We ran r2SCAN on Pca2₁ ZrO₂ with 3.12% Zn on cation sites, compensated by vacancies on 1.56% of O sites (film orientation (111), biaxial strain -2%, one Zr₃₁ZnO₆₃ SQS, switching path: uniform, via Pbcm, oxygen through the cation planes) (remark: not checked against measurements) and found that its energy barrier for polarization reversal is 120.5 meV per formula unit, its energy offset of the reversed-polarization state from the starting state, without dopant migration is 0.3 meV per formula unit and its Ps along c (ΔP/2) is 65.3 μC cm⁻².

When an O atom (bonded to 3 In and 1 Ga; 2.74 Å from the defect) at an O vacancy holding one H (charge +1; as H on metal; the missing O was bonded to 4 In; nearest metals In at 2.0 Å, In at 2.2 Å, In at 2.3 Å, In at 2.6 Å and In at 3.6 Å) in a-In-Ga-O (cation ratio In:Ga = 2:1) is calculated with HSE06 on r2SCAN geometries (remark: such values missed their lab check; a learned potential made the glass), the nuclear quadrupole coupling constant C_Q of ¹⁷O is 3.15 MHz.

We ran r2SCAN on GaP in F4̄3m ((111)[11̄0] shear loading, all other σij = 0) and found that its d(Ga–P) of the most stretched bond at shear strain γ = 38.5% is 2.483 Å.

We ran HSE06 on Be on B's site next to Be on B's site in h-BN in P63/mmc (at the measured lattice, charge +1, spin 3/2, about C1 symmetry, nucleus: Be with 3 N at 1.54 to 1.58 Å, part of the defect, 1.58 Å from the atom with the most spin) and found that its p-projected spin magnetization within the atom's PAW sphere is -0.002 electrons.

We ran r2SCAN ΔSCF on r2SCAN+rVV10 geometries on a surface W atom (bonded to 10 W, and to Al of the adsorbate; level with the adsorbate-free surface's top heavy atom) beside intact adsorbed AlMe2(OiPr) on W(110) (clean surface) (adsorbed at an areal density of 0.88/nm²) (remark: its lab check passed, but had no case like this; at best metastable, as a reacted form is lower) and found that its W 4f7/2 BE (vs. EF, one-point calibration to experiment) is 31.01 eV, its tungsten 4f7/2 core-electron binding energy shift (ΔCEBE) from the same level in the substrate is -0.38 eV, its initial-state part of BE(W 4f7/2) − BE(substrate W 4f7/2) is -0.25 eV and its W 4f7/2 final-state shift vs. the substrate line is -0.13 eV.

We ran RPBE on r2SCAN geometries on Hf migration by the vacancy mechanism in Mo2C in Pbcn (on Mo's site, paired with a vacancy of Mo, axes a < c < b) (remark: not checked against measurements; activation energies built on it missed their lab check) and found that its activation energy for migration within the (010) plane is 2.61 eV, its upper limit on the migration energy for diffusion in all three dimensions is 2.79 eV and its maximum saddle-point energy of the dopant-moving jumps, with the lowest dopant–vacancy pair as zero is 1.80 eV.

When VSi2 in P6222 (C40 structure, in tension along [0001], other stresses relaxed) is calculated with r2SCAN (remark: run without spin, though a magnetic state lies lower at the highest stress), the bond length d of the most stretched Si–Si pair at a tensile strain of 0% is 2.464 Å, the bond length d of the most stretched Si–Si pair at a tensile strain of 1% is 2.481 Å, the bond length d of the most stretched Si–Si pair at a tensile strain of 2.5% is 2.507 Å, the bond length d of the most stretched Si–Si pair at a tensile strain of 5% is 2.552 Å, the bond length d of the most stretched Si–Si pair at a tensile strain of 7.5% is 2.596 Å and the bond length d of the most stretched Si–Si pair at a tensile strain of 10% is 2.641 Å.

We ran RPBE on r2SCAN geometries on the point defect Nb_Si in TaSi₂ in P6₂22 (element-rich limits at μi = μi(pure element) or where a vacancy formation energy reaches zero, other compounds neglected) (remark: not checked against measurements) and found that its defect formation energy of dissolved Nb, Ta-rich chemical potentials, bulk Nb reference is 1.25 eV and its defect formation energy of dissolved Nb, Si-rich chemical potentials, bulk Nb reference is 1.92 eV.

When dissolved Ag in Hf in P63/mmc is calculated with PBEsol on r2SCAN geometries (remark: the same calculation in r2SCAN missed its lab check on differences between solutes), the equilibrium activation energy for diffusion by the vacancy mechanism, relative to its most stable site is 3.13 eV.

When interstitial H next to interstitial O in hexagonal La2O3 in P-3m1 (charge +1, at a 6-fold site of O, C1 symmetry, local vibrational mode: the 2nd highest of 4, a bend or wag of H across its bond to O) is calculated with PBEsol at r2SCAN's lattice, the harmonic frequency is 1132 cm^-1.

We ran RPBE//rev-vdW-DF2 on the reaction TaCl5* → TaCl4* + Cl* on Al-terminated Al3Ta(110) precovered with 17.9 Ta per nm² (1.4 nm² cell) (remark: an adsorbed state may be short-lived; it may split as it lands; further bonds break past the saddle) and found that its activation barrier relative to the adsorbed reactant is 0.02 eV.

We ran PBEsol on the band of the Hf-N stretch of N bonded to two C and Hf (mixed with the rock of CH3 bonded to N; symmetric N-C stretch of CH3 bonded to N; 2 modes per cell) at the reacting site after the step Si-H* + HfCp(NMe2)3 → Si-Hf(C5H5)(NMe2)2* + HNMe2 on (2×1)-reconstructed Si(100) surface with each dimer atom capped by a single H (1.2 nm² surface cell) (remark: not checked against measurements; the product may have lower forms; rough, from few k-points) and found that its IIR per cell (in-plane, x + y) is 58 km/mol.